Simulation summary

With r²SCAN, we obtain for substitutional N on the O site (N_O) in hafnon (hafnium silicate) (spin magnetic moments of 1 and 0 μB in charge states +2 and +1, respectively, metastable in charge state +2) (remark: one charge is never the lowest (negative U); the same atoms are lower as another defect; the spin is unsure; such values missed their lab check) an effective phonon energy (charge +2, along the +2/+1 configuration coordinate) of 36 meV, a relaxation energy (charge +1, from the geometry of charge +2) of 1.32 eV, a Huang Rhys factor (charge +1, from the geometry of charge +2) of 28, an effective phonon energy (charge +1, along the +2/+1 configuration coordinate) of 40 meV and an emission width at 0 K (electron capture at charge +2) of 0.62 eV.

With r2SCAN+rVV10 on rescaled rev-vdW-DF2 geometries, we obtain for inward diffusion of O at the Ru(0001) surface (the most weakly bound atom of an adsorbed layer of 10.5 O atoms/nm² (6 per cell), with the others left on the surface, from its most stable site up to 2.15 Å deep to that 2.15 to 4.3 Å deep) (remark: not checked against measurements) an overall barrier (without zero-point energy) of 2.24 eV.

With PBEsol ΔSCF on r2SCAN+rVV10 geometries, we obtain for a Ni atom (in C10H9Ni; bonded to 4 C, and to 4 Mo of the surface) of reacted NiCp2 (split into C10H9Ni (on Mo) and H (on Mo)) on bare Mo(110) (coverage 0.89 per nm²) (remark: not checked against measurements; other products may be lower; less sure for a transition metal in a compound) a core-level Ni 2p3/2 binding-energy shift (relative to Ni bonded to 4 C in gaseous Ni(CO)4, after adding the adsorbate-free surface's work function) of -3.83 eV.

Calculations on the reaction Al(C2H5)3* → Al(C2H5)2* + C2H5* on Al-terminated RuAl(100) precovered with 2.5 Me-amd per nm² (1.61 nm² cell, Me-amd: N,N'-dimethylacetamidinate) with harmonic transition-state theory on RPBE//rev-vdW-DF2 (remark: the layer rearranges into a higher form than its reference, and a lower one may exist; may be too fast, as any rise to the separated fragments isn't counted; the reactant is unbound in this method, so this means little) yield a log10 of the forward rate constant in s⁻¹ (200 °C) of 3.4, a log10 of the forward rate constant in s⁻¹ (300 °C) of 5.1 and a log10 of the forward rate constant in s⁻¹ (400 °C) of 6.3.

With r²SCAN, we obtain for a Ga atom (bonded to 4 O at 1.81 to 1.90 Å) (the lower in coupling of 2 such) in amorphous Ga-Zn oxide (Ga:Zn = 2:1) (defect-free, quenched sample 8) (remark: such values missed their lab check; a learned potential made the glass) a quadrupole coupling C_Q of ⁷¹Ga of -9.1 MHz and a field-gradient asymmetry η of 0.77.

With HSE06, we obtain for an O vacancy close to the o-Hf0.5Zr0.5O2(100)/a-Al2O3 heterointerface (2.3 Å into the amorphous Al2O3 from interface 1, at a site bonded to 3 Al, Fermi level at the VBM of orthorhombic Hf0.5Zr0.5O2, against O2 molecules) (remark: one site in one model; not checked against measurements) a formation energy (charge +1) of 2.94 eV and a formation energy (charge 0) of 6.52 eV.

Calculations on C at an interstitial site (C_i) in ordered In0.25Al0.75As (P-43m, cubic) (ordered structure, atoms exchanged with the bulk elements) with HSE06 (remark: a lower state may be missing; not checked against measurements) yield a formation energy with Fermi level in mid gap of 4.53 eV, a most stable charge with Fermi level in mid gap of 0.00 e, a formation energy with Fermi level at valence band top (charge +1) of 3.64 eV, a formation energy with Fermi level at valence band top (charge 0) of 4.53 eV, a formation energy with Fermi level at valence band top (charge -1) of 5.91 eV and a formation energy with Fermi level at valence band top (charge -2) of 7.92 eV.

With LAK ΔSCF on r2SCAN geometries, we obtain for the nearest metal to an H on metal at an O vacancy holding two H (charge +2) in amorphous ternary oxide containing indium and gallium in a mole ratio of 2 to 1 (remark: not checked against measurements; a learned potential made the glass; some sites include a lasting rearrangement of the glass) a scatter (1σ) of the core-level Ga 2p binding-energy shift (over 5 sites where that is Ga) of 0.22 eV.

With DD-PBE0 on HSE06 geometries, we obtain for Sn on Ga's site next to interstitial F in wurtzite GaN (P63mc) (charge +1, spin 1/2, about C1 symmetry, nucleus: N with 3 Ga at 1.89 to 1.95 Å and 1 F at 2.16 Å, with the most spin) an isotropic ¹⁴N hyperfine coupling a of 29.5 MHz, an axial ¹⁴N hyperfine coupling b (A∥ = a + 2b) of 38.5 MHz, a quadrupole coupling eQVzz/h of ¹⁴N of 3.98 MHz and a net spin on the atom (in its Voronoi cell) of 0.793 electrons.

Calculations on an O atom (neighbours Zn at 1.86 Å (which has 4 O), In at 2.07 Å (5 O), In at 2.09 Å (5 O); 1.98 Å from the defect) at an O vacancy (charge +2; the missing O was bonded to 2 In, 1 Ga and 1 Zn; nearest metals In at 2.5 Å, Zn at 2.5 Å, In at 2.6 Å, Ga at 3.1 Å and Ga at 3.1 Å) in amorphous In-Ga-Zn oxide (In:Ga:Zn = 3:2:1) with LAK with a full core hole on r2SCAN geometries (remark: such values missed their lab check; a learned potential made the glass) yield a shift of the onset of the O K-edge absorption (relative to the same atom without the defect) of -0.31 eV and a shift of the centroid of the O K-edge absorption (relative to the same atom without the defect) of 0.00 eV.

Calculations on Li on Ga's site next to Si on Ga's site in β-Ga2O3 (C2/m) (charge -1, on the Ga site with 4 O at 1.84 to 1.87 Å and the Ga site with 6 O at 1.94 to 2.07 Å, atom: Li with 6 O at 2.00 to 2.25 Å, part of the defect) with PBEsol ΔSCF on r2SCAN geometries (remark: such values missed their lab check, which had only other elements) yield a core-level Li 1s binding-energy shift (relative to Li on Ga's site at charge -2) of 0.52 eV.

Calculations on F_O in amorphous In-Ga-Zn-O (In:Ga:Zn = 1:4:1) (E_F = E_C, relative to ½F2 and ½O2, O site bonded in the pristine host to Ga at 1.82, 2.03 and 2.18 Å and In at 2.34 Å) with HSE06 (relaxed in HSE06) (remark: a learned potential made the glass; not checked against measurements; one site in one model) yield a formation energy (charge +1) of -0.11 eV and a formation energy (charge -1) of 0.28 eV.